Computed values

When HgCdTe2 (P-4m2, no. 115) is calculated with PBEsol, the bulk modulus is 42 GPa.